At the r2SCAN+rVV10//rev-vdW-DF2 level, solid Ga(C13H25N2)(C4H9)2 (C13H25N2 has SMILES CC(=CC(C)=NC(C)(C)C)[N-]C(C)(C)C, C4H9 has SMILES [CH2-]C(C)C) (molecular solid, P21/c, 4 f.u. per primitive cell, assumed isostructural with the aluminum analogue) (remark: the same calculation in rev-vdW-DF2 missed its lab check on differences between like compounds) shows a static sublimation energy without vibrational contributions of 138.9 kJ mol⁻¹ and a ΔH_sub(298 K) estimated as ΔE_static − 2RT of 133.9 kJ mol⁻¹.
According to rev-vdW-DF2, the sublimation Hf2(C6H15NSi)2(NMe2)4(s) → Hf2(C6H15NSi)2(NMe2)4(g) (C6H15NSi has SMILES CC[Si]([N-2])(CC)CC) (molecular solid, P21/c, 2 f.u. per primitive cell, assumed isostructural with the titanium analogue) (remark: this method missed its lab check on differences between like compounds; this functional's sublimation energies depend on the pseudopotentials) has a static sublimation energy without vibrational contributions of 155.2 kJ mol⁻¹, a Δ_subH at 298 K of 152.8 kJ mol⁻¹, an E_coh (relative to isolated molecules at the in-crystal geometry) of 160.9 kJ mol⁻¹ and a negative of the monomer deformation energy in the crystal (−E_def) of -5.7 kJ mol⁻¹.
At the rev-vdW-DF2 level, solid Sc(thd)3 (molecular crystal, C2/c, Z = 4 (primitive cell), ordered model of the disordered structure) (remark: this method missed its lab check on differences between like compounds; this functional's sublimation energies depend on the pseudopotentials) shows a static sublimation energy without vibrational contributions of 157.3 kJ mol⁻¹, a Δ_subH at 298 K of 154.8 kJ mol⁻¹, an E_coh (relative to isolated molecules at the in-crystal geometry) of 163.4 kJ mol⁻¹ and a negative of the monomer deformation energy in the crystal (−E_def) of -6.0 kJ mol⁻¹.
At the PBE0-D4//rev-vdW-DF2 level, solid Ru(C10H16)(cod) (C10H16 has SMILES C=C[CH-]CCC(C)=C([CH2-])C) (molecular crystal, space group Pbca, 8 formula units per primitive cell) (remark: the same calculation in rev-vdW-DF2 missed its lab check on differences between like compounds) shows a static sublimation energy without vibrational contributions of 96.3 kJ mol⁻¹, a ΔH_sub(298 K) estimated as ΔE_static − 2RT of 91.4 kJ mol⁻¹ and a D4 contribution to ΔE_sub (static) of 115.4 kJ mol⁻¹.
According to PBE0-D4//rev-vdW-DF2, solid Fe(C13H19)2 (C13H19 has SMILES C=C(C)[CH-]C1=CCC2CC1C2(C)C) (P21 molecular crystal, primitive cell of 2 formula units) (remark: the same calculation in rev-vdW-DF2 missed its lab check on differences between like compounds) has a static sublimation energy without vibrational contributions of 107.2 kJ mol⁻¹, a ΔH_sub(298 K) estimated as ΔE_static − 2RT of 102.2 kJ mol⁻¹ and a D4 contribution to ΔE_sub (static) of 130.6 kJ mol⁻¹.
According to r2SCAN-D4//rev-vdW-DF2, solid Yb(hmds)2(tmeda) (molecular crystal, SG C2/c, 2 f.u./primitive cell) (remark: the same calculation in rev-vdW-DF2 missed its lab check on differences between like compounds) has a static sublimation energy without vibrational contributions of 143.1 kJ mol⁻¹, a ΔH_sub(298 K) estimated as ΔE_static − 2RT of 138.1 kJ mol⁻¹ and a D4 contribution to ΔE_sub (static) of 94.7 kJ mol⁻¹.
According to r2SCAN+rVV10//rev-vdW-DF2, the sublimation Ga2(CH2SiMe3)4(OSiMe3)2(s) → Ga2(CH2SiMe3)4(OSiMe3)2(g) (CH2SiMe3 has SMILES C[Si](C)(C)[CH2-]) (molecular solid, P-1, 2 f.u. per primitive cell, assumed isostructural with the indium analogue) (remark: the same calculation in rev-vdW-DF2 missed its lab check on differences between like compounds) has a static sublimation energy without vibrational contributions of 155.0 kJ mol⁻¹ and a ΔH_sub(298 K) estimated as ΔE_static − 2RT of 150.0 kJ mol⁻¹.
At the r2SCAN+rVV10//rev-vdW-DF2 level, solid Fe(C8H7)(C5H5) (C8H7 has SMILES CC#Cc1ccc[cH-]1) (molecular crystal, SG P-1, 4 f.u./primitive cell) (remark: the same calculation in rev-vdW-DF2 missed its lab check on differences between like compounds) shows a static sublimation energy without vibrational contributions of 105.5 kJ mol⁻¹ and a Δ_subH at 298 K of 99.6 kJ mol⁻¹.